Calculations on the trigonal WMo$_{2}$Se$_{2}$S$_{4}$ (11-20) surface [P3m1, no. 156] with r²SCAN+rVV10 yield a surface energy of 2.01 J m-2.
With Boltzmann transport with scattering in proportion to the density of states (r²SCAN's bands fitted to HSE06's, with spin-orbit coupling), we obtain for rhombohedral CsScSe$_{2}$ [R-3m, no. 166] (temperature: 600, bands: hse06, doping: 21) a S (n-type, 10²¹ cm⁻³, 600 K, 1/τ ∝ DOS) of -41 μV K⁻¹ and a thermopower at 600 K for hole doping of 10²¹ cm⁻³ in the DOS scattering model of 8 μV K⁻¹.
Calculations on rhombohedral NiGeO$_{3}$ [R-3, no. 148] with DFT (r2SCAN) yield a volumetric mass density of 6.21 g/cm^3, a decomposition energy (negative if stable) of 28 meV per atom and a cohesive energy E$_{c}$ of 4.98 eV per atom.
Calculations on Ir4Pt4BeSi3 [P-43m] with DFT (r2SCAN) yield an average volume per atom of 14.6 A^3/atom.
Calculations on As2Se3 [Pnma] (carriers: electrons) with HSE06 with spin-orbit coupling where it matters, over all directions yield a m$_{e}$* of 0.30 m_e. Measurements on As2Se3 (phase not stated) find an electron mass of 0.36 m_e.
Calculations on triclinic RbZrF$_{5}$ [P-1, no. 2] with PBE0 yield an average volume per atom of 14.8 A^3/atom.
With DD-r²SCANH with spin-orbit coupling, we obtain for trigonal Tl$_{2}$SeO$_{3}$ [P-3, no. 147] a calculated energy band gap of 3.64 eV.
Calculations on HfNb2Sn [P42/mmc] with DFT-PBEsol yield a formation energy of -0.20 eV per atom.
Calculations on monoclinic ordered CuTa$_{0.5}$Nb$_{0.5}$O$_{3}$ [C2/m, no. 12] with r²SCAN+U with the gap of HSE06, with independent particles yield a k (film, λ = 193 nm) of 1.38 and a n (film, λ = 193 nm) of 2.13.
With DFT (r2SCAN), we obtain for the triclinic CuSeF (001) surface [P-1, no. 2] a surface energy of 0.39 J m-2.
Calculations on monoclinic Lu$_{2}$Sc$_{4}$SiS$_{5}$ [C2/m, no. 12] with DFT (r2SCAN) yield a volumetric mass density of 5.26 g/cm^3, a decomposition energy (negative if stable) of 13 meV per atom, a cohesive energy E$_{c}$ of 5.60 eV per atom and a DOS at the Fermi level of 0.41 per eV per atom.
Calculations on the hexagonal WSiC$_{2}$ (10-10) surface [P6$_{3}$mc, no. 186] with DFT (r2SCAN) yield a WF of 4.13 eV.
Calculations on monoclinic Ca$_{3}$Ag$_{4}$I$_{10}$ [C2/m, no. 12] with DFT (r2SCAN) yield a formation energy of -1.11 eV per atom.
Calculations on ZrNb5InSb [Pmm2] with r²SCAN+rVV10 yield a volumetric mass density of 8.67 g/cm^3, a cohesive energy E$_{c}$ of 5.87 eV per atom and a DOS at the Fermi level of 1.245 per eV per atom.
Calculations on tetragonal BeAl$_{2}$SiN$_{4}$ [I-4, no. 82] with a fit to the RPA's screening (on r²SCAN's bands) yield an inverse screening radius of 1.44 Å⁻¹.
Calculations on K2CuCdSiAs3 [Pm] with r²SCAN+rVV10 yield a net spin moment of 0.00 μ_B/atom.
With an independent-particle absorption spectrum (r²SCAN+rVV10, shifted to HSE06's gap), we obtain for spinel Lu$_{2}$CdS$_{4}$ a calculated energy of the absorption threshold above the fundamental gap of 0.32 eV, a Δn at 589 nm of 0.000 and a refractive index at 589 nm of 2.52.
Calculations on orthorhombic BaPd [Cmcm, no. 63] with DFT (r2SCAN) yield a net spin moment of 0.00 μ_B/atom.
Calculations on CaSiTeO6 [P6322] with DFT (r2SCAN) yield a formation energy of -2.30 eV per atom.
With DFT (r2SCAN), we obtain for hexagonal ScZr$_{2}$B$_{6}$ [P6/mmm, no. 191] a volumetric mass density of 5.29 g/cm^3, a decomposition energy (negative if stable) of -8 meV per atom and a DOS at the Fermi level of 0.17 per eV per atom.
With DFT (r2SCAN), we obtain for cubic Ca$_{3}$LaO$_{4}$ [I4$_{1}$32, no. 214] a transparency bandwidth above the lowest plasmon energy of 0.60 eV, a width of the spectral range with hyperbolic behavior of 0.00 eV, a C* of 39, a color coordinate L* of 25, a CIELAB red–green component of 37 and a colour coordinate b* of -11.
With strained cells' levels (r²SCAN, without spin-orbit coupling), we obtain for cubic PaCoSn [F-43m, no. 216] (temperature: 900, bands: hse06, carriers: holes, doping: 19) a DP constant for holes of 0.5 eV.
Calculations on rhombohedral ordered Na$_{2}$SnSbI$_{0.5}$Br$_{0.5}$ [R3m, no. 160] (temperature: 600, bands: hse06, carriers: electrons, doping: 19) with r²SCAN's bands fitted to HSE06's (with spin-orbit coupling) yield an E$_{g}$ used (HSE06+SOC) of 1.07 eV.
Calculations on hexagonal Re$_{2}$Os$_{7}$Pt [P-6m2, no. 187] with time-dependent r²SCAN yield an energy of the dominant peak in the electron energy-loss spectrum from time-dependent DFT of 31.1 eV.